r²SCAN predicts that an O atom (bonded to 2 In and 1 Ga; 3.18 Å from the defect) at an O vacancy (charge 0; the missing O was bonded to 2 In and 1 Ga; nearest metals In at 1.7 Å, In at 2.1 Å, Ga at 2.4 Å, Ga at 3.1 Å and Ga at 3.4 Å) in non-crystalline InGaZnO$_{4}$ formed by cooling at 270 kelvin per picosecond (remark: such values missed their lab check; a learned potential made the glass; the structure isn't a minimum in HSE06) has a nuclear quadrupole coupling constant C_Q of ¹⁷O of 5.53 MHz and a quadrupolar asymmetry of 0.27.